Ga₂AlP₃ (010) (space group Imm2), 11.7 Å film by PBE+D3 (remark: doubtful: it includes the strain energy of another functional's geometry) → surface energy 0.91 J/m2
Hf₃CN₂ (100) (space group C2/m), 4.9 Å film by DFT-PBE → surface energy 3.50 J/m2
Ag2CuAl2 (space group Immm), (001) surface, 6.8 Å film by EAM (force field) → surface energy 1.25 J/m2
CdZnSSe (11-20) (space group P3m1), 8.2 Å film by PW91 (remark: doubtful: it includes the strain energy of another functional's geometry) → surface energy 0.35 J/m2
scheelite-type yttrium arsenate (001), 11.1 Å film by DFT (r2SCAN) → surface energy 0.92 J/m2
PtPdSi₂ (010) (space group P2₁/m), 5.3 Å film by DFT-PBE → surface energy 1.34 J/m2
Ru2GaAl (space group P4/mmm), (110) surface, 4.2 Å film by PET-OMAD-S (machine-learned potential) → surface energy 2.14 J/m2
titania(B), (001)-oriented surface, 12.5 Å film by DFT (r2SCAN) → surface energy 0.63 J/m2; vs measured: TiO2 (rutile, P42/mnm): mean surface energy = 2.2 J/m² (surface enthalpy)
MnFe (110) (space group Pm-3m), 5.8 Å film by DFT (LDA) (remark: doubtful) → surface energy 3.32 J/m2
ferroelectric LN (11-20), 10.3 Å film by vdW-DF-cx (remark: doubtful: it includes the strain energy of another functional's geometry) → surface energy 1.26 J/m2
gray arsenic (11-20), 13.3 Å film by vdW-DF2 (remark: doubtful: it includes the strain energy of another functional's geometry) → surface energy 0.60 J/m2
ScAuSi (space group P-6m2), (11-20) surface, 8.4 Å film by DFT (r2SCAN) → surface energy 1.62 J/m2
BeZn₃S₃Se (11-20) (space group P3m1), 9.4 Å film by PET-OMat-S (machine-learned potential) → surface energy 0.24 J/m2
delafossite AgInO2 (space group R-3m), (11-20) surface, 9.8 Å film by DFT (r2SCAN) → surface energy 1.04 J/m2
YSc₂In₃N₆ (100) (space group C2/m), 7.0 Å film by DFT-PBE (remark: doubtful: it includes the strain energy of another functional's geometry) → surface energy 0.98 J/m2
LaAu (110) (space group Pm-3m), 15.8 Å film by RPBE (remark: doubtful: it includes the strain energy of another functional's geometry) → surface energy 0.52 J/m2